First-principles data

SevenNet-0 (machine-learned potential) run on KNaMn2Fe2As4 (Cmm2) finished: G_VRH = 16.86 GPa, Hill-averaged Young's modulus = 44.75 GPa, largest normal-mode wavenumber at the simulation cell's Brillouin-zone center = 301.0 cm^-1, enthalpy of mixing ΔH_mix from the Cmme end members KMnFeAs2 and NaMnFeAs2 = 11.33 meV/atom
PET-OMat-S (machine-learned potential) run on Zr2HfTiGe4Si4 (C2) finished: G_VRH = 81.93 GPa, Hill-averaged Young's modulus = 199.5 GPa, largest normal-mode wavenumber at the simulation cell's Brillouin-zone center = 338.1 cm^-1, enthalpy of mixing ΔH_mix from the C2 end members ZrTiGe2Si2 and ZrHfGe2Si2 = 0.254 meV/atom, Poisson's ratio (Voigt–Reuss–Hill average) = 0.218, longitudinal sound velocity vl (polycrystalline) = 5.845 km/s